First-principles data

Within rev-vdW-DF2, Ta(NH)F$_{2}$_ads → Ta(HF)NF_ads on TaN(10-11) (ε phase, N surface termination) (remark: this method puts whole depositions too far uphill) is found to have a ΔE$_{r}$ (each adsorbed species calculated separately) of 1.78 eV. Within r2SCAN on r2SCAN+rVV10 geometries, a surface Ru atom (bonded to 6 Al and 4 Ru, and to 2 Cl of the adsorbate; 0.1 Å above the adsorbate-free surface's top heavy atom) beside reacted Si2Cl6 (split into Cl3Si2 (on Ru) and 3 × Cl (on Al and Ru)) on bare (110) face of RuAl (at a coverage of 1.00/nm²) (remark: other products may be lower) is found to have an initial-state Bader charge of Ru (no core hole) of -1.23 e and a Bader charge of Ru with the core hole (hole charge included) of -1.14 e. the reaction Ru(CH2CHCH2)2(cod)* + O* → Ru(cyclo[CCH2CH2CHCHCH2CH2CH])(CH2CHCH2)2* + OH* on Ru(0001) (cod: 1,5-cyclooctadiene) was studied in optB88-vdW//rev-vdW-DF2 (remark: the same calculation in rev-vdW-DF2 missed its lab check), where its barrier height from the separately adsorbed reactants equals 1.46 eV. a rearranged form of bare β-Ga2O3(010), after adsorbing 7.3 HCl per nm² (1.37 nm² cell) was studied in r2SCAN+rVV10 (remark: a rebuilt layer, which a real surface needn't reach; from a provisional projection), where its mean H-O ICOHP for added H bonded to 1 O equals -9.03 eV and its average H–O ICOBI of added H atoms coordinated to 1 O equals 0.74. Within r2SCAN+rVV10, a C atom (in C6H15InN; bonded to 3 H and In) of reacted (3-dimethylaminopropyl)dimethylindium (split into C6H15InN (on O) and CH3 (on In)) on clean amorphous InGaZnO$_{4}$ (at a coverage of 0.86/nm²) (remark: one small patch, and a learned potential made the glass; other products may be lower) is found to have a length of the C–H bond of 1.09 Å, a length of the C–In bond of 2.15 Å and a z coordinate relative to the highest non-hydrogen atom of the slab without adsorbate of 0.9 Å. N$_{2}$H$_{4}$ on Si(100)-(2×1) with each dimer atom capped by a single F (undissociated, 0.85 molecules/nm²) was studied in rev-vdW-DF2//r2SCAN+rVV10 (remark: not checked against measurements), where its binding energy to the surface (negative if bound) equals -0.71 eV. Ir_n (n = 2) on bare rutile-phase TiO$_{2}$(110) (lowest-energy isomer identified, without surface reaction) was studied in PBEsol (remark: the same calculation in r2SCAN+rVV10 missed its lab check; depends on the slab's thickness), where its energy per atom to break the cluster up completely into isolated adatoms on the surface equals 1.46 eV, its binding energy of one atom to the rest of the adsorbed cluster, relative to an isolated adatom (positive if bound) equals 2.93 eV, its ΔE per atom relative to bulk metal equals 3.66 eV and its E$_{b}$ = (E$_{slab}$ + n E$_{atom}$ − E$_{cluster}$/slab)/n equals 4.72 eV. Within PBEsol on HSE06 geometries, the $\mathrm{Mg_{Si}}$-$\mathrm{N_{O}}$ associate in α-quartz SiO$_{2}$ in P3$_{2}$21, trigonal (charge -1, spin 1, about C1 symmetry, nucleus: Mg with 3 O at 1.84 to 1.86 Å and 1 N at 2.12 Å, part of the defect, 2.12 Å from the atom with the most spin) is found to have a ²⁵Mg NQCC of 20.0 MHz and an integrated spin magnetization in the atom's Voronoi volume of 0.002 electrons. the sublimation Zr2(thd)2(OiPr)6(s) → Zr2(thd)2(OiPr)6(g) (molecular crystal, space group P-1, 1 formula unit per primitive cell, an ordered model of a disordered crystal) was studied in rev-vdW-DF2 (remark: this method missed its lab check on differences between like compounds), where its ZPE(gas) − ZPE(crystal) equals -2.0 kJ/mol. A Ga atom (bonded to 4 O; 3.93 Å from the defect) at an O vacancy (charge +2; the missing O was bonded to 1 In, 2 Ga and 1 Zn; nearest metals Ga at 1.9 Å, Ga at 2.2 Å, Zn at 2.3 Å, In at 2.7 Å and Ga at 3.0 Å) in amorphous multicomponent oxide with In, Ga and Zn cations in a mole ratio of 2:3:1 was studied in r²SCAN (remark: not checked against measurements; a learned potential made the glass; without the cell's charged background, about 0.2 eV higher per unit of positive charge; with the core hole its sign may differ), where its Ga 1s XPS binding energy shift (initial-state approximation) referenced to the mean of all Ga sites in the defect-free film equals -0.22 eV and its initial-state ΔBE(Ga 1s) vs. the same atom without the defect equals 0.33 eV. Within LDA, polar orthorhombic (Pca21) Hf0.5Zr0.5O2 with Be on 3.12% of the cation sites and compensating vacancies on 1.56% of the O sites ((111) film at 0% biaxial strain, one quasi-random Zr16Hf15BeO63 cell, single domain, axis 1 the long one and 3 along the polarization as counted from fluorite) (remark: not checked against measurements) is found to have a stiffness tensor element c$_{44}$ of 85 GPa, a stiffness tensor element c$_{55}$ of 83 GPa and a stiffness tensor element c$_{66}$ of 119 GPa. The removal of one surface atom as Ni(g) on Br/NiAl(110) with 4.3 Br atoms nm⁻² adsorbed on the originally clean surface (A = 0.92 nm² per surface cell) was studied in r2SCAN+rVV10 (remark: not checked against measurements; an upper bound), where its ΔE$_{removal}$ at the most favorable site found, with any ligands drawn from the surface equals 5.56 eV. Within r²SCAN, LiRhIn$_{2}$ in Fm-3m, cubic (remark: not checked against measurements) is found to have a product of bulk resistivity and electron mean free path, ρ₀λ, for constant mean free path of 9.47 ×10⁻¹⁶ Ω m². Within ωB97X-D3(BJ), gaseous BiF4⁻ (singlet, anion of: bismuth tetrafluoride) is found to have a zero point energy (ZPE) of 0.161 eV, a lowest harmonic frequency of 71 1/cm and a highest harmonic vibrational frequency of 551 1/cm. Within r2SCAN-D4//ωB97X-D3(BJ), the gas-phase dissociation BMe(OtBu) → B(OtBu) + CH3 (remark: not checked against measurements) is found to have a D_0 of 2.50 eV. An F atom (bonded to Si of the surface; one of 3 alike) of reacted ClF3 (split into Cl (on Si) and 3 × F (on Si)) on CoSi$_{2}$(111) (bare, Si-Co-Si termination) (at a coverage of 0.91/nm²) was studied in RPBE ΔSCF on r2SCAN+rVV10 geometries (remark: its lab check passed, but had no case like this; other products may be lower), where its F 1s core-electron binding energy (CEBE) from E$_{F}$ on a scale anchored to one measured line equals 685.00 eV. the gas-phase reaction SeCl(OH) → SeCl + OH was studied in ωB97M-V//PBE0-D3(BJ) (remark: not checked against measurements), where its bond-breaking enthalpy at 298 K equals 267.9 kJ/mol, its reaction Gibbs free energy at 298 K and 1 bar equals 229 kJ/mol, its reaction Gibbs free energy at 500 K and 1 bar equals 202 kJ/mol and its reaction Gibbs free energy at 700 K and 1 bar equals 175 kJ/mol. Tetraisopropoxohafnium adsorbed on a full inhibitor layer of acetylacetone (enol) (bound by Hacac + NH2* → C5H7O2* + NH3; 3.4 per nm²) on amorphous Si3N4 with 4.3 NH2 and 4.3 NH per nm² (1.16 nm² cell) was studied in r2SCAN+rVV10 (remark: not checked against measurements; crowded by its periodic images; one patch of a glass that a learned potential made; the slab has a lower form), where its adsorption energy of the intact molecule, negative when bound equals -1.42 eV. Within RPBE ΔSCF on r2SCAN+rVV10 geometries, a Cl atom (in Cl2P; bonded to P, and to Ni of the surface) of reacted PCl3 (split into Cl2P (on Ni and Si) and Cl (on Si)) on clean NiSi(010) (Pnma setting, b the shortest axis) (at a coverage of 0.89/nm²) (remark: not checked against measurements; the thin slab distorts; the surface is metastable, as it has a lower form; other products may be lower) is found to have a Cl 2p3/2 BE shift (after adding the work function of the surface without adsorbates, reference: Cl attached to P in PCl$_{3}$ vapor) of -2.40 eV. Within HSE06, missing O atom near the interface of amorphous Al$_{2}$O$_{3}$ with amorphous SiO$_{2}$ (site with 1 Al and 1 Si neighbors in amorphous SiO$_{2}$, 0.1 Å away from interface 2) (remark: one site in one model; a nearby site is lower; a lower state of another sort isn't counted; includes a wider rearrangement of the stack; not converged with the cell's size; this method missed its lab check; includes rebonding) is found to have a ΔQ = (Σ m$_{i}$ ΔR_i²)^½ between charge states +2 and 0 of 23.3 amu^½ Å. a two-atom system of uncharged V and Br in free space (lowest-energy state found, classical scattering from the repulsive branch, as a function of c.m. collision energy) was studied in scalar-relativistic Hartree-Fock (remark: not checked against measurements), where its diffusion cross-section Q⁽¹⁾ at E = 100 eV equals 4.07 Å², its diffusion cross-section Q⁽¹⁾ at E = 300 eV equals 2.45 Å², its diffusion cross-section Q⁽¹⁾ at E = 1000 eV equals 1.23 Å² and its diffusion cross-section Q⁽¹⁾ at E = 3000 eV equals 0.604 Å². atomic Al adsorbed on Al/Rh-terminated RhAl(110) was studied in RPBE//rev-vdW-DF2 (remark: the same calculation in rev-vdW-DF2 missed its lab check), where its formation energy against Al(s) equals -0.36 eV. the exit-channel complex of the gas-phase MoF$_{6}$ + CH$_{3}$ → MoF$_{5}$ + CH$_{3}$F abstraction (doublet state) was studied in PW6B95-D3(BJ)//ωB97X-D3(BJ) (remark: not checked against measurements), where its enthalpy at 298 K with respect to the infinitely separated reactants equals -160.4 kJ/mol. the reaction SiHCH3* → SiCH3* + H* on Mo(110) was studied in harmonic transition-state theory on RPBE//rev-vdW-DF2 (remark: the saddle is mainly another motion than the bond's breaking), where its log10 k$_{fwd}$ (s⁻¹) at 200 °C equals 9.9, its log10 k$_{fwd}$ (s⁻¹) at 300 °C equals 10.4, its log10 k$_{fwd}$ (s⁻¹) at 400 °C equals 10.7 and its log10 of the reverse rate constant in s⁻¹ at 300 °C, per site at unit coverages equals 7.2.